{"compound": "Al₄PAsSb₂", "space_group": "P3m1, no. 156", "system": "at the lattice parameters of Ga₄PAsSb₂", "method": "HSE06 hybrid DFT", "calculated band-gap energy [eV]": 0.93}
{"compound": "rutile (TiO₂)", "system": "uniaxial ε_[110] = +4.5%, ε⊥ = 0", "method": "GGA-PBE", "calculated band-gap energy [eV]": 1.86, "lab value": "unstrained TiO2 (rutile, P42/mnm): band gap 3.0 eV"}